Computed values

According to r2SCAN, the H-decorated bcc Mo Σ11(332)[1-10] symmetric tilt GB (interstitial, 4.3 solute atoms per nm²) has a shortest H-Mo distance of 1.99 Å, a Bader charge of the H solute of -0.47 e and an expansion normal to the boundary, relative to the clean one of 0.07 Å.